Computed values

| Formula | System | Method | Remark | Result |
|---|---|---|---|---|
| the gas-phase ligand exchange Cu(Me-amd) + Si2H6 → CuH + CH3NC(CH3)N(CH3)SiH2SiH3 | Me-amd: N,N'-dimethylacetamidinate | ωB97M-V//ωB97X-D3(BJ) | not checked against measurements; the saddle lies below the separated products | activation enthalpy at 298 K (from separated reactants, singlet path) -66.5 kJ/mol |
| gas-phase reaction MoO2Br2 + HOSiH2OSiH2OH → MoO2(OSiH2OSiH2OH)Br + HBr | second reactant: a molecular model of a pair of neighbouring silanols; surface modeled: silica | PBE0-D3(BJ)//ωB97X-D3(BJ) | not checked against measurements; a proton relay through the neighboring OH wasn't searched, and can be far lower; another of the model's groups binds in the highest saddle, which may lie too low | activation enthalpy at 298 K (from separated reactants, singlet path) 1.6 kJ/mol |
| gas-phase reaction Nb(N(CH3)2)5 → Nb(CH3NCH2)(N(CH3)2)3 + HN(CH3)2 | - | rev-vdW-DF2//PBE0-D3(BJ) | the same calculation in ωB97M-V missed its lab check on main-group barriers | activation enthalpy at 298 K (one step) 111.9 kJ/mol |
| gas-phase oxidative addition of SiH$_{2}$Cl$_{2}$ to Ir(acac)(CO)$_{2}$ to give IrH(SiHCl$_{2}$)(acac)(CO)$_{2}$ | acac: acetylacetonate | PW6B95-D3(BJ)//ωB97X-D3(BJ) | the same calculation in ωB97M-V missed its lab check on activation energies | activation enthalpy at 298 K (from separated reactants, singlet path) 50.3 kJ/mol |
| gas-phase reaction Cr(iPr-amd)3 + H2O → Cr(OH)(iPr-amd)2 + HiPr-amd | iPr-amd: N,N'-diisopropylacetamidinato | ωB97M-V//PBE0-D3(BJ) | not checked against measurements; the saddle lies below the separated products; the barrier from the reactants' complex may be much higher | activation enthalpy at 298 K (one step, from separated reactants) 60.9 kJ/mol; Gibbs energy of activation at 298 K and 1 bar (one step, from separated reactants) 112 kJ/mol; Gibbs energy of activation at 500 K and 1 bar (one step, from separated reactants) 146 kJ/mol; Gibbs energy of activation at 700 K and 1 bar (one step, from separated reactants) 180 kJ/mol |
| gas-phase reaction RuCl3 + H2 → RuHCl2 + HCl | - | ωB97M-V//PBE0-D3(BJ) | not checked against measurements; unsure, as CCSD(T) disagrees; oxidative addition wasn't searched | activation enthalpy at 298 K (one step, from separated reactants) 65.6 kJ/mol; Gibbs energy of activation at 298 K and 1 bar (one step, from separated reactants) 100 kJ/mol; Gibbs energy of activation at 500 K and 1 bar (one step, from separated reactants) 124 kJ/mol; Gibbs energy of activation at 700 K and 1 bar (one step, from separated reactants) 148 kJ/mol |
| gas-phase reaction La(OEt)3 → La(OH)(OEt)2 + C2H4 | - | ωB97M-V//PBE0-D3(BJ) | not checked against measurements | activation enthalpy at 298 K (one step) 273.4 kJ/mol; Gibbs energy of activation at 298 K and 1 bar (one step) 271 kJ/mol; Gibbs energy of activation at 500 K and 1 bar (one step) 270 kJ/mol; Gibbs energy of activation at 700 K and 1 bar (one step) 268 kJ/mol |
| gas-phase reaction SiCl3(CH2CH2CH3) + Si(OCH3)(OSiH3)3 → Si(OSiH3)3(OSiCl2(CH2CH2CH3)) + CH3Cl | second reactant: a molecular model of a methoxy group; surface modeled: silica | ωB97M-V//ωB97X-D3(BJ) | not checked against measurements | activation enthalpy at 298 K (from separated reactants, singlet path) 220.3 kJ/mol |